Calculated properties

Calculations on MgHgSi2S5O in P1 with DFT (PBE) (remark: doubtful: it includes the strain energy of another functional's geometry) yield an energy of mixing ΔE_mix (reference states: MgHgSi2O6 and MgHgSi2S6, both in space group R3) of 75.81 meV atom⁻¹.